Compound; Space group; Case; Method; Remark; Result
SnAlCu3Ag3; #6; (001) in-plane biaxial strain of +1.2%; PBE+D3(BJ); -; calculated bandgap 0.00 eV
TiSiO4; F-43m; at 4 GPa; PBEsol; without LO-TO splitting; highest phonon wavenumber at q = 0 (without LO–TO splitting) 1122 cm^-1
Nb3TaP4; #5; +3% biaxial (001) strain at constant perpendicular cell length; HSEsol; -; calculated bandgap 0.00 eV
Ni4Ir4Ge3Si5; #6; sheared by +1.8% between the [100] and [001] axes; r2SCAN; -; density of states within about 0.4 eV of the Fermi energy 0.307 states/eV per atom